DFT results

A (211) slab of cubic ZrO2 (Fm-3m) (top layer half a plane of ZrO2, then ZrO2, from the bulk band edges) was studied in r²SCAN, where its electron affinity equals 2.76 eV. Experiment gives ZrO2 (phase not stated) an electron affinity of 2.5 eV.

A (10-10) slab of hexagonal La3NiAlS7 (P6_3) (top layer half a plane of Ni, then S) was studied in r²SCAN, where its outer atoms move out from slab middle (Ni) equals -0.63 Å.

A random solid solution of Ti1.167V3.833Se4 (I4/m) was studied in r²SCAN, where its volume equals 18.4 Å³/atom.

Within r2SCAN with HSE06 band edges, a V_{O} center in tetragonal Ge3O4 (P4_2/mbc) (on the 8g position, fractional coordinates 0.33, 0.83, 0.25) (remark: further charges may be stable) is found to have a transition level above valence band (+2/+1) of 0.74 eV, a transition level below conduction band (+2/+1) of 2.44 eV, a transition level above valence band (+1/0) of 1.14 eV, a transition level below conduction band (+1/0) of 2.04 eV, a transition level above valence band (0/-1) of 2.20 eV and a transition level below conduction band (0/-1) of 0.98 eV.

A (103) slab of tetragonal AgCuCdGeSe4 (I-4) (top layer Se, then Ge, from the bulk band edges) was studied in HSE06, where its ionization energy equals 5.71 eV.

Within r2SCAN with HSE06 band edges, a Li_{i} center in w-BN (Δμ at the growth limit of lowest defect ΔHf) is found to have a formation energy with Fermi level in mid gap of 4.80 eV.

An isolated Sn solute atom in hexagonal SrCuBi (P6_3/mmc) was studied in r2SCAN+rVV10 (remark: it replaces Bi), where its heat of solution at saturation equals 0.24 eV and its change of volume equals -4.3 Å³ per solute atom.

Within r²SCAN, a V_{S}^{0} center in orthorhombic NdCrS3 (Pnma) (Wyckoff position 4c at (0.48, 0.25, 0.11), S-rich limit) is found to have a unrelaxed formation energy of 3.09 eV and a change of net moment without 4f moments of 0.0 μB.

Within HSE06, the F_{i}–Si_{Ga} pair in monoclinic InGaZnO4 (P2/m) (long-range-ordered alloy) (remark: Si_Ga–F_i(0) can rearrange into a lower defect; Si_Ga–F_i can rearrange into a lower defect; shallow levels aren't counted) is found to have a lowest stable charge of 0 e.

Within r²SCAN, a random solid solution of BaSi0.5Ge0.5O3 (P2_12_12_1) is found to have a formation energy of -2.85 eV/atom.

Within r2SCAN with HSE06 band edges, Si on B's site in calcite-type ScBO3 (R-3c) is found to have a zero phonon line (hole capture at charge 0) of 4.83 eV, a relaxation energy (hole capture at charge 0) of 1.61 eV, a mean phonon energy (hole capture at charge 0) of 72 meV, a lower bound on the Huang Rhys factor (hole capture at charge 0) of 22.3, a classical barrier to nonradiative capture (hole capture at charge 0) of 1.60 eV and an emission peak if radiative (hole capture at charge 0) of 3.22 eV.

The (101) surface of CaRhIn (Pnma) (ending in CaRh over Ca) was studied in r²SCAN, where its surface energy equals 0.93 J/m2.